Computed values

Formula  Space group  System  Method  Remark  Result
VO2  Pbcn  -  DFT-PBEsol  -  magnetic moment 0.33 μB per atom
trigonal Bi2Pb7  P-31m  (0001)-plane biaxial strain: -2.4%  DFT-HSE06  -  computed band gap 0.00 eV
trigonal Fe2SrSe6  P-31m  at 0.5 GPa  MS0  doubtful  atomic volume 23.6 Å³ per atom
triclinic C8H12S4  P-1  at 1 GPa  rVV10  -  direction-averaged hole mass mh (harmonic mean) 2.093 m₀